| compound | symmetry | system | experiment | functional | result |
|---|---|---|---|---|---|
| O3Rb2Sn2 | R-3m | - | - | AMSET in r2SCAN with spin-orbit coupling | hole mobility at room temperature (AMSET) 69 cm2/V·s; maximum p-type power factor at room temperature from AMSET 3.7 μW/(cm K²); Seebeck coefficient calculated with AMSET at room temperature and a hole concentration of 10¹⁹ cm⁻³ 143 μV/K |
| PN2H (phospham) | P212121 | - | - | r2SCAN+rVV10 | theoretical energy gap 5.31 eV |
| K4P2S6 | C2/m | - | - | r2SCAN | magnetic moment 0.00 μB/atom |
| BaThTe4 | Cmcm | - | - | r2SCAN+rVV10 | solar absorptance of a flat surface 60 %; plasmonic quality factor −ε1/ε2 at 633 nm 0.00; R at 633 nm 33 %; T_vis (daylight, 10 nm thick film) 64 %; ΔR between polarizations at 633 nm 16 points |
| AlInS2 | I4/mcm | - | - | rev-vdW-DF2 | mean atomic volume 22.9 Å^3/atom |
| Cu2HfSi2 | I4/mmm | - | - | PBEsol | electrical resistivity due to phonon scattering at room temperature along the least resistive direction 22.17 μΩ-cm; maximum-to-minimum directional resistivity ratio 1.41; ρph(77 K) from Ziman's resistivity formula 4.03 μΩ-cm; phonon-limited TCR at room temperature 0.37 % per K; Drude scattering time τ at room temperature 16.8 fs; Drude plasma frequency ωp from PBEsol 3.45 eV |
| AuNaSe | Cmcm | - | - | r2SCAN+rVV10 | density 6.92 g/cm3; energy above the lowest-energy combination of other phases 27 meV per atom; cohesive energy 3.22 eV atom⁻¹ |
| AsAuK2 | Cmme | - | - | r2SCAN+rVV10 | mean atomic volume 30.4 Å^3/atom |
| F4H3NO | P1 | NSP calculation | - | r2SCAN+rVV10 | mean atomic volume 10.3 Å^3/atom |
| fluorite-type strontium chloride | Fm-3m | - | band gap 7.5 eV | r2SCAN+rVV10 | theoretical energy gap 5.87 eV |
| KMgAs | P4/nmm | - | - | r2SCAN | theoretical Kane parameter Ep for the transition across the lowest direct bandgap 5.97 eV |
| GaGePSi | R3m | - | - | r2SCAN | density 4.03 g/cm3; energy above the lowest-energy combination of other phases 19 meV per atom; cohesive energy 3.94 eV atom⁻¹ |
| Li2S (lithium sulfide) | Pnma | - | - | the Bethe-Salpeter equation (on r2SCAN's bands) | BSE-calculated electron–hole binding energy of the lowest-lying spin-singlet exciton 0.481 eV; splitting between the lowest singlet and the lowest bright exciton 243 meV; splitting between the lowest singlet and the first non-dark singlet 243 meV; first bright exciton's total oscillator strength 10.74 per nm³; oscillator strength of the first bright exciton along its strongest polarization direction 32.2 per nm³; E(S1) − E(T1) 143.5 meV |
| Li5SbO5 | C2/m | - | - | r2SCAN | electronic part of the relative permittivity at the r²SCAN level 3.04 |
| PtSeSn | Pca21 | - | - | r2SCAN | mean atomic volume 21.0 Å^3/atom |
| AuGaLi | P63/mmc | - | - | PBEsol | average linear CTE at room temperature from full quasi-harmonic PBEsol calculations 24.8 ppm/K; proportion of the expansion from γ > 0 modes offset by γ < 0 modes at room temperature in PBEsol 0.0 %; B(0 K)·[αV(300 K)/3]² calculated with PBEsol 32.7 J/(m³ K²) |
| AlLiPdSi | F-43m | - | - | r2SCAN | ΔHf -0.42 eV atom⁻¹ |
| B3N3O4Si2 | Cmm2 | NSP calculation | - | r2SCAN | mean atomic volume 14.1 Å^3/atom |
| AuSiY | P-6m2 | - | - | r2SCAN | density 8.36 g/cm3; energy above the lowest-energy combination of other phases 8 meV per atom; cohesive energy 4.98 eV atom⁻¹; total DOS at the Fermi energy 0.49 per eV per atom |
| CuF5Mg | C2/c | - | - | an independent-particle absorption spectrum (r2SCAN, shifted to HSE06's gap) | birefringence at 589 nm 0.487; n at 589 nm 1.75; theoretical absorption onset offset E_onset − Eg 0.05 eV |
| AgBiTe2 (silver bismuth telluride) | R-3m | - | AgBiTe2 (room-temperature phase, hexagonal): density 8.3 g/cm³ (298 K, not thermodynamically stable, X-ray) | r2SCAN+rVV10 | density 8.18 g/cm3; energy above the lowest-energy combination of other phases 15 meV per atom; cohesive energy 2.87 eV atom⁻¹; total DOS at the Fermi energy 0.04 per eV per atom |
| LiSn3 | F-43m | - | - | r2SCAN, at 300 K with vibrations | r2SCAN volume at room temperature including vibrational effects 29.41 Å^3/atom |
| PbPd4Te3 | Imm2 | - | - | r2SCAN | mean atomic volume 21.9 Å^3/atom |
| FIOPb2 | Cmme | - | - | HSE06 | theoretical Eg^dir 3.58 eV |